First-principles data

Mo(110) (clean surface), reaction Mo(NMe2)4 → C8H23MoN4* + H* (by C-H scission; Mo(NMe2)4 = tetrakis(dimethylamido)molybdenum) at a full inhibitor layer of acetylacetone (enol) (bound by Hacac → C5H7O2* + ½ H2; 3.3 per nm²), less one molecule per cell,, 1.54 nm² periodic slab model by optB88-vdW//r2SCAN+rVV10 (remark: not checked against measurements) => reaction energy (from the separated reactants to the adsorbed products) -0.98 eV
reaction [LaF(H2O)8]²⁺ ⇌ [LaF(OH)(H2O)6]⁺ + H2O + H⁺ in aqueous solution by ωB97M-V/SMD//B3LYP-D4 with no outer waters and a literature proton hydration energy (remark: this method missed its lab check; the method's mean absolute error on like measurements is 4.1 log units) => pKa at 25 °C 12.7, standard Gibbs energy of reaction at 25 °C 72.4 kJ/mol
5-fold site on the GaF3(01-12) surface, ligand transfer F* + AlCl(CH3)2 → CH3* + AlFCl(CH3), which hands CH3 to a top Ga atom (originally bonded to 5 F), in-plane supercell area: 2.01 nm2 by HSE06-D3(BJ)//r2SCAN+rVV10 (remark: r2SCAN+rVV10 missed its lab check on barriers) => activation barrier (from the adsorbed state) 0.46 eV, transition-state energy (relative to the separated reactants) -1.75 eV, reverse barrier (from the adsorbed products) 0.77 eV, overall barrier (largest rise from any state to a later one, desorption included) 2.16 eV
wurtzite CoO(0001) with 5.7 bridging OH per nm² (a model of native cobalt oxide), reaction [C2H3O2]* + MoO2Cl2 → Cl* + [C2H3O2]MoO2Cl* at a full inhibitor layer of acetic acid (bound by AcOH + OH* → C2H3O2* + H2O; 5.7 per nm²), supercell area 1.40 nm², p_gas = 10 Pa by transition-state theory on optB88-vdW//r2SCAN+rVV10 (remark: not checked against measurements; from a constrained structure, not a true saddle; in the adsorbed product the ligand only bridges to the surface; its electronic state is in doubt; the product can fall back, so it assumes a further step that takes 1 s; this method nearly closes the oxide's gap; with estimated vibrations) => log10 of the net rate per site in s⁻¹, ignoring competing reactions (250 °C) -5.9, log10 of the net rate per site in s⁻¹, ignoring competing reactions (400 °C) -7.5, log10 of the net rate per site in s⁻¹, ignoring competing reactions (550 °C) -8.5
amorphous Si3N4 with 4.3 NH2 and 4.3 NH per nm², (cyclopentadienyl)trimethoxohafnium adsorbed on a full inhibitor layer of acetic acid (bound by AcOH + NH2* → C2H3O2* + NH3; 4.3 per nm²), 1.16 nm² cell by ωB97M-V//r2SCAN+rVV10 (remark: not checked against measurements; one patch of a glass that a learned potential made; the slab has a lower form) => molecular adsorption energy (negative if bound) -0.97 eV
Ge(100)-(2×1) slab fully Cl-capped at the dimers, one Cl per dimer atom, etch step (*Ge)GeCl3 + H(g) → *Ge• + GeHCl3(g) (H• breaking the last Ge-Ge back bond; once the site has reacted with 2 Cl2), in-plane supercell area: 1.28 nm2 by RPBE//r2SCAN+rVV10 (remark: not checked against measurements; includes the strain of a crowded layer) => adsorption energy before reaction (negative if bound) 0.08 eV, reaction energy (from the separated reactants to the separated products) -4.51 eV, reaction energy (from the separated reactants to the adsorbed products, before desorption) -4.30 eV, desorption energy of the gaseous product -0.21 eV
amorphous In-Zn oxide (In:Zn = 1:1), O atom (of a hydroxyl; neighbours Zn at 1.96 Å (which has 4 O), Zn at 2.03 Å (5 O), Zn at 2.04 Å (4 O); H at 1.031 Å; 1.03 Å from the defect) at interstitial H (charge -1; as a hydroxyl; nearest metals Zn at 2.5 Å, Zn at 2.6 Å, Zn at 2.7 Å, In at 2.8 Å and Zn at 3.0 Å) by r2SCAN ΔSCF (remark: a learned potential made the glass; it may ionize in a larger cell; metals trap two of the electrons, and in HSE06 such forms are almost never as stable as charge +1; includes a lasting rearrangement of the glass; without the cell's charged background, about 0.2 eV higher per unit of positive charge) => core-level O 1s binding-energy shift (relative to its element's mean in the defect-free film) 0.92 eV
4-atom Ni cluster on the bare m-HfO2(-111) surface, lowest total energy among the structures sampled, no cluster-surface reaction by rev-vdW-DF2 (remark: the same calculation in r2SCAN+rVV10 missed its lab check) => energy per atom relative to the bulk metal 1.58 eV, energy to split into adsorbed clusters of 2 and 2 atoms 1.79 eV
rock salt Ga0.75Sc0.25N with compensating vacancies on 4.17% of the cation sites and compensating vacancies on 4.17% of the N sites, relaxed lattice parameters and positions (zero stress), one Ga34Sc12N46 SQS, no configurational averaging by HSE06 on r2SCAN+rVV10 geometries (remark: the same calculation in r2SCAN+rVV10 missed its lab check) => energy relative to the wurtzite phase 403.5 meV per formula unit
amorphous In-Ga-Zn oxide (In:Ga:Zn = 1:1:2), Ga atom (bonded to 4 O at 1.83 to 1.90 Å) (the higher in coupling of 2 such), defect-free, quenched sample 5 by LAK on r2SCAN geometries (remark: such values missed their lab check; a learned potential made the glass; the sign means little, as η is near 1) => quadrupole coupling C_Q of ⁷¹Ga 10.9 MHz
gas-phase dissociative electron attachment e⁻ + Si(O)MeF → SiOF⁻ + CH3 by r2SCAN-D4//ωB97X-D3(BJ) (remark: not checked against measurements) => thermochemical threshold energy at 0 K 0.80 eV
N-doped amorphous In-Ga-O (one N_O, In:Ga = 1:5), O site, d(Ga–O) = 1.87, 1.89 Å and d(In–O) = 2.13 Å in the defect-free cell by HSE06 (relaxed in HSE06) (remark: a learned potential made the glass; not checked against measurements, and a related check on crystals missed; the RPA puts such levels lower in energy; one site in one model) => transition level below conduction band (+1/-1) 1.15 eV
[Cu(C3H4N2)(H2O)4]²⁺(aq) ⇌ [Cu(C3H4N2)(OH)(H2O)3]⁺(aq) + H⁺(aq), ligand, in any protonation state: imidazole by LC-ωPBE-D3(BJ)/SMD//B3LYP-D4 with no outer waters and a literature proton hydration energy (remark: the same calculation in ωB97M-V/SMD missed its lab check; the method's mean absolute error on like measurements is 4.1 log units) => pKa at 25 °C 6.8
isolated neutral Mn–Kr atom pair, lowest electronic state found, relative to the separated-atom limit by scalar-relativistic ωB97M-V (remark: not checked against measurements) => interaction energy (0.6 Å apart) 845.7 eV, interaction energy (0.7 Å apart) 504.6 eV, interaction energy (0.8 Å apart) 306.5 eV, interaction energy (0.9 Å apart) 188.7 eV, interaction energy (1 Å apart) 120.4 eV, interaction energy (1.1 Å apart) 78.49 eV
(110) tetragonal Al3Ta surface in I4/mmm, outer planes as cut: Al2/AlTa/Al2/AlTa at depths of 0.0/1.4/2.7/4.1 Å, axes: 3.8 × 3.8 × 8.6 Å by optB88-vdW//rev-vdW-DF2 (remark: not checked against measurements) => surface energy (at mid-range chemical potentials) 1.2 J/m2
cubic InP in F-43m, substitutional Be solute on the In site at a coherent (111) twin boundary, rotation twin, charge state -1, relative to the same bulk site on the lower-energy side of the polar boundary by r2SCAN (VASP) (remark: not checked against measurements; uncertain by about 0.005 eV from the potential step across the fault) => site energy (1.3 Å from the fault's middle towards the anion face, in hexagonal stacking) 0.039 eV, site energy (2.1 Å from the fault's middle towards the cation face, in cubic stacking) 0.019 eV, site energy (4.7 Å from the fault's middle towards the anion face, in cubic stacking) 0.002 eV, site energy (5.6 Å from the fault's middle towards the cation face, in cubic stacking) 0.015 eV